Calculated properties

Task: estimate the GGA-PBEsol result for Rb12IClBr10 (C2/m) (at 4.5 GPa).
Answer: electron effective mass m* 0.28 mₑ

Task: estimate the DFT-LDA result for Ca3S2Se (P-6m2).
Answer: electron effective mass m* 0.57 mₑ

Task: estimate the GGA-PBE result for ordered In0.25Ga0.625Al0.125N (P3m1).
Answer: electron effective mass m* 0.12 mₑ

Q: What does MS2 give for cubic boron nitride (at 1.5 GPa)?
A: The electron effective mass m* is 0.37 mₑ.

Q: What does GGA-PBE give for Pb2ZrSnO6 (I4mm)?
A: The electron effective mass m* is 0.31 mₑ.

Task: estimate the LAK result for Y4AlGaN6 (Cm) (on the lattice of In4AlGaN6).
Answer: electron effective mass m* 0.36 mₑ

Task: estimate the PBE+D2 result for Ge4SSe2Te (Pm) (+3.6% uniaxial strain along [100]).
Answer: electron effective mass m* 0.35 mₑ

Task: estimate the PBE+D3(BJ) result for tungsten triselenide (P4/ncc) (-1.5% biaxial strain in the (001) plane).
Answer: electron effective mass m* 0.29 mₑ

Task: estimate the PBE+D3(BJ) result for zirconium(IV) chloride (P2/c) (remark: doubtful).
Answer: electron effective mass m* 3.06 mₑ

Q: What does GGA-PBEsol give for Pb2TiSnO6 (Pmm2) (+3.6% shear strain between [010] and [001])?
A: The electron effective mass m* is 0.57 mₑ.

Task: estimate the DFT-LDA result for PbZnNCl (P3m1) (+3% biaxial strain in the (0001) plane, other dimensions held).
Answer: electron effective mass m* 0.42 mₑ

Task: estimate the DFT-LDA result for Mg5ZnSe6 (R3).
Answer: electron effective mass m* 0.17 mₑ

Q: What does GGA-PBE give for Cd2AlNbS6 (R3) (+0.75% biaxial strain in the (11-20) plane)?
A: The electron effective mass m* is 0.33 mₑ.

Task: estimate the GGA-PBE result for La3AgGeS7 (P63) (+1% biaxial strain in the (0001) plane).
Answer: electron effective mass m* 1.15 mₑ

Task: estimate the DFT-LDA result for Cs4PbSnSe6 (Cm).
Answer: electron effective mass m* 0.39 mₑ

Task: estimate the r²SCAN result for ordered Ge0.75Si0.25O2 (P2/m) (-1% biaxial strain in the (100) plane).
Answer: electron effective mass m* 0.33 mₑ

Task: estimate the TPSS result for SnWO5 (Cc) (-1% uniaxial strain along [010]) (remark: doubtful).
Answer: electron effective mass m* 1.38 mₑ

Task: estimate the GGA-PBEsol result for BaPbZr2O6 (P4/mmm) (-4.5% uniaxial strain along [110]).
Answer: electron effective mass m* 0.45 mₑ

Task: estimate the GGA-PBEsol result for a sheet of Ge4SeS7 (on the lattice of Sn4SeS7).
Answer: electron effective mass m* 0.36 mₑ

Q: What does r2SCAN+D3(BJ) give for beta-tin(IV) nitride?
A: The electron effective mass m* is 0.11 mₑ.

Q: What does GGA-PBE give for gamma-germanium(IV) nitride (Fd-3m)?
A: The electron effective mass m* is 0.40 mₑ.

Task: estimate the GGA-PBE result for FeAsS (P21/c) (+6.75% shear strain between [100] and [010]).
Answer: electron effective mass m* 2.91 mₑ

Q: What does GGA-PBEsol give for a 2D slab of B2PN (remark: doubtful: the differences between the cells may be largely numerical noise or rounding)?
A: The electron effective mass m* is 0.55 mₑ.

Task: estimate the r²SCAN result for ordered Sn1.5Si1.5N4 (Pm) (-1.2% biaxial strain in the (010) plane).
Answer: electron effective mass m* 0.31 mₑ